First-principles data

| Formula | Space group | Case | Method | Remark | Result |
|---|---|---|---|---|---|
| ScRu2Bi | Fm-3m | - | HSE | - | density of states N(E) averaged over approximately EF ± 0.2 eV 0.036 states/eV per atom |
| TiNb2Ga2 | - | (100)-cut slab, approximately 14 Å thick, indexed in the ordered unit cell, with In on the outermost Ga sites | r²SCAN | - | density of states N(E) averaged over approximately EF ± 0.2 eV 0.600 states/eV per atom; spin polarisation near the Fermi level -5.89 %; maximum local spin moment 0.791 μ_B |
| hexagonal BaMnCO3F2 | P63/m, hexagonal | K at the Ba position, 1 out of 6 | r²SCAN | - | net magnetic moment of the simulation cell (spin only) 29 μ_B; maximum local spin moment 4.124 μ_B |
| tetragonal SrCaZr2O6 | I-42m, tetragonal | - | HSE | - | cell volume per atom 13.5 A^3/atom |
| MgZn2NiO4 | Cmmm | - | MACE-MPA-0 (machine-learned potential) | - | isotropic shear modulus μ (Hill approximation) 84.43 GPa; VRH Young's modulus 218.1 GPa; maximum zone-centre phonon frequency ω_max of the modelled cell 510.4 cm-1; enthalpy of mixing ΔH_mix from the Cmmm end members Mg3NiO4 and Zn3NiO4 2.333 meV atom⁻¹; νH 0.292; polycrystalline longitudinal sound velocity 7.035 km s⁻¹ |
| tetragonal Ti4Ga5Sn | P4/m, tetragonal | - | HSE | doubtful: it includes the strain energy of another functional's geometry | formation energy -0.47 eV/atom |
| rhombohedral In2Ga2N3As | R3m, rhombohedral | - | r²SCAN+D3(BJ)-ATM | - | density of states N(E) averaged over approximately EF ± 0.2 eV 0.063 states/eV per atom |
| rhombohedral Na2ScO6I(11-20) surface | R-3, rhombohedral | 8.2 Å thick film | HSE | - | calculated minimum direct energy gap 2.527 eV |
| tetragonal MnPt7Ge2(100) surface | I4/mmm, tetragonal | 7.9 Å thick film | r²SCAN | - | surface formation energy 1.72 J/m^2 |
| tetragonal BeAl2Te4 | I-4, tetragonal | neutral Be monovacancy, 35-atom supercell, elemental reference states | AM05 | doubtful: it includes the strain energy of another functional's geometry | defect formation enthalpy ΔHf 1.72 eV |
| matlockite-type BaFI(100) surface | P4/nmm, tetragonal | 11.5 Å thick film | BLYP | - | electron affinity (EA) 1.32 eV |
| cubic RbK2P(110) surface | Fm-3m, cubic | 14.0 Å thick film | HSE | - | calculated band gap 0.76 eV |
| rhombohedral Mg4Hf3ZrCu3AgIn4 | R3m, rhombohedral | - | PET-OMAD-S (machine-learned potential) | - | cell volume per atom 18.8 A^3/atom |
| monoclinic NbVO5(010) surface | P21/m, monoclinic | 5.5 Å thick film | HSE | - | average nearest-neighbour interatomic distance 1.721 Å; slab thickness d between the centres of the outermost atoms 5.413 Å; minimum interatomic distance 1.553 Å |
| orthorhombic Sc3Ga2N5(010) surface | Immm, orthorhombic | 4.4 Å thick film | HISS | - | calculated band gap 2.99 eV |
| ScAgP2Se6 | - | Te at the Se position in a sheet, 1 out of 18 | HISS | - | calculated widest DOS gap near the Fermi level EF 2.905 eV; calculated electronic gap between occupied and empty levels 2.905 eV |